First-principles data

With r²SCAN+rVV10, we obtain for a surface Ir atom (bonded to H and 9 Ir, and to Si of the adsorbate; 0.1 Å above the adsorbate-free surface's top heavy atom; one of 3 alike) beside reacted SiH3(NiPr2) (split into C6H14NSi (on Ir) and 3 × H (on Ir)) on bare Ir(111) (coverage 0.98 per nm²) (remark: other products may be lower) a bond distance R(Ir–H) of 1.79 angstrom, an Ir-Ir bond length (min) of 2.71 angstrom, a longest Ir–Ir bond length of 2.83 angstrom and a r(Ir_surf–Si_ads) of 2.29 angstrom.